Computed values

* NiZn3 [P63/mmc]: r2SCAN interband part of Im ε(ω) at a photon energy of 0.5 eV 35, interband part of Im ε(ω) at a photon energy of 0.75 eV 40, interband part of Im ε(ω) at a photon energy of 1 eV 17, interband part of Im ε(ω) at a photon energy of 1.25 eV 7.7, interband part of Im ε(ω) at a photon energy of 1.5 eV 7.3, interband part of Im ε(ω) at a photon energy of 2 eV 7.7
* tetragonal Nb2AuSn [P4/mmm, #123]: r2SCAN EFG tensor eigenvalue V_zz for Nb -6.33 ×10²¹ V/m², EFG asymmetry parameter η at the Nb site 0.77, absolute value of the nuclear quadrupole coupling constant of niobium 49.0 MHz, Nb NQR frequency ν_NQR (highest line) 7.76 MHz, EFG tensor eigenvalue V_zz for Sn -15.7 ×10²¹ V/m², EFG asymmetry parameter η at the Sn site 0.00
* orthorhombic LiYNpS4 [Imma, #74]: r²SCAN+rVV10 d_NN(Li–S) 2.52 Å, d_NN(Np–S) 2.68 Å, d_NN(Y–S) 2.73 Å
* monoclinic Rb4MoF10 [Cm, #8]: r2SCAN ⟨q_Bader⟩(Rb) 0.91 e, ⟨q_Bader⟩(Mo) 3.22 e, ⟨q_Bader⟩(F) -0.69 e
* Y2Ni2In3 [C2/m]: r2SCAN In 5p electron count per atom (filled states) 2.4, centre of gravity of the occupied In 5p states with respect to the Fermi energy -2.90 eV
* Ge2ON2 [Cmc21]: r2SCAN elastic constant C11 183 GPa, elastic constant C12 42.8 GPa, elastic constant C13 31.8 GPa, elastic constant C22 159 GPa, elastic constant C23 16.9 GPa, elastic constant C33 253 GPa
* LaYPd2As2 [P-3m1]: r2SCAN unscreened Drude plasma frequency ħω_p 1.62 eV, minimum unscreened plasma energy over polarizations 1.31 eV, energy of the lowest plasmon mode 13.75 eV, α_s (opaque sample) 54 %, luminous transmittance of a 10 nm thick film 25 %, spectral width of the hyperbolic regime 0.00 eV
* rhombohedral MnTi3Se6 [R-3, #148]: r2SCAN ⟨q_Bader⟩(Mn) 1.15 e, ⟨q_Bader⟩(Ti) 1.65 e, ⟨q_Bader⟩(Se) -1.02 e